The (010) surface of Hf2ZrTiN4 in C2/m (7.9 Å film) was studied in PBEsol, where its surface energy σ equals 3.00 J/m2.

Within PET-MAD-S 1.6 (machine-learned potential), a (11-20)-oriented surface of Ba2Au6ZnGa in R-3m (10.3-Å-thick slab) is found to have a surface energy σ of 0.67 J/m2.